Simulation summary

Formula; Method; Remark; E_seg relative to the same defect in bulk IrAl (negative = bound) [eV]
iridium self-interstitial diffusing along the symmetrical Σ3 (112)[1-10] tilt boundary in CsCl-structured IrAl; DFT (PBEsol); not checked against measurements; -2.22